We ran r2SCAN on CuPdP2O7 in C2/c and found that its C<sub>46</sub> is 16.2 GPa.
We ran r2SCAN+rVV10 on Sr<sub>3</sub>GeS<sub>4</sub> in Pmm2 and found that its C<sub>11</sub> is 95.1 GPa, its C<sub>12</sub> is 14.3 GPa, its C<sub>13</sub> is 46.0 GPa, its C<sub>22</sub> is 113 GPa, its C<sub>23</sub> is 18.6 GPa and its C<sub>33</sub> is 92.0 GPa.